Simulation summary

Sb₃O₄Cl (P2/c, #13), neutral hydrogen at an interstitial site, 32-atom cell, from the pure elements by r2SCAN+D3(BJ) (remark: doubtful: it includes the strain energy of another functional's geometry) → defect formation energy 1.6 eV
Ti3Cr3CN5 (P3m1), neutral Cr vacancy (site 1 of 3), 48-atom cell, from the pure elements by r2SCAN+rVV10 (remark: not the ground state) → defect formation energy 3.6 eV
Hf2Sn2S7Se (Pm), neutral S vacancy (site 7 of 7), 24-atom cell, from the pure elements by MACE-MPA-0 (machine-learned potential) (remark: doubtful: it includes the strain energy of another functional's geometry) → defect formation energy 1.8 eV
Co₃Ni₃Si₄ (Pmm2, #25), neutral missing silicon atom (site 2 of 4), 30-atom cell, from the pure elements by r2SCAN → defect formation energy 2.5 eV
LiLa2MoO6 (P21/c), neutral Mo vacancy, 40-atom cell, from the pure elements by r2SCAN → defect formation energy 7.0 eV
Co₃AuSb₁₂ (R3̄, #148), neutral gold-on-antimony antisite (next to 2 Co), 32-atom cell, from the pure elements by SCAN+rVV10 (remark: doubtful: it includes the strain energy of another functional's geometry) → defect formation energy 0.8 eV
PbHfO₃ (lead hafnate) (Ima2, #46), neutral missing oxygen atom (2-fold site), 30-atom cell, from the pure elements by r2SCAN+rVV10 → defect formation energy 5.6 eV
Ca₄Ag₃Bi (R3̄m, #166), neutral missing calcium atom (next to 7 Ag, 1 Bi and 6 Ca), 32-atom cell, from the pure elements by TM (remark: doubtful: it includes the strain energy of another functional's geometry) → defect formation energy 1.9 eV
Hg₂Zn₄SeTe₅ (P3m1, #156), neutral oxygen at an interstitial site, 36-atom cell, from the pure elements by HSE06 (remark: doubtful: it includes the strain energy of another functional's geometry) → defect formation energy -0.1 eV
SnZrGe₂O₇ (C2, #5), neutral missing oxygen atom (site 3 of 4), 33-atom cell, from the pure elements by AM05 (remark: doubtful: it includes the strain energy of another functional's geometry) → defect formation energy 3.4 eV
Co2Ga3 (P-3m1), neutral Ga interstitial, 30-atom cell, Ga-rich by HSE06 (remark: doubtful: it includes the strain energy of another functional's geometry) → defect formation energy -1.0 eV
YPt2Zn (P4/mmm), neutral Pt-on-Y antisite, 32-atom cell, from the pure elements by HSE06 (remark: doubtful: it includes the strain energy of another functional's geometry) → defect formation energy 2.4 eV